According to r²SCAN, Al₆ThNdLa [P6mm, no. 183] has a formation energy from the elements of -0.5 eV per atom.

At the r²SCAN+D3 level, LaHBr2 [P63/mmc] shows a density ρ of 4.86 g/cm³ and an energy relative to competing phases of -44 meV per atom.

At the r²SCAN level, the (0001) surface of W2CS2 [P63/mmc] shows a surface energy per unit area of 0.0 J m⁻².

According to r²SCAN, Na₂KPO₄ [I4̄2m, no. 121] has a density ρ of 2.72 g/cm³, an energy relative to competing phases of -2 meV per atom and a cohesive energy of the solid of 4.60 eV per atom.

At the PET-MAD (on structures that it relaxed, not DFT) level, the (010) face of CoGdGe [Pnma, no. 62] shows a dissociative adsorption barrier of gas-phase NH₃ (MLIP, on MLIP-relaxed structures) of 0.00 eV and a ΔE‡(NH₃* dissociation, MLIP//MLIP) of 0.70 eV.

At the PET-MAD, by classical dynamics level, HfCu₂GeS₄ [Cm, no. 8] (element: Cu, temperature: 600, vacancies: 0) (remark: an upper limit) shows a base-10 logarithm of the tracer self-diffusion coefficient of copper (or an upper bound on it) in the perfect lattice at 600 K, from molecular dynamics with a universal machine-learning potential of -6.21 cm²/s and a log ionic conductivity log₁₀ σ_Cu at 600 K, or its upper bound, from universal-potential MD simulations of the ideal crystal of -1.47 S/cm.

According to r²SCAN, Zn3S2F2 [I-4m2] has a mean atomic volume of 17 Å³/atom.

At the r²SCAN level, the (112) surface of WMnB [Pnma] shows an E_vac − EF of 4.6 eV.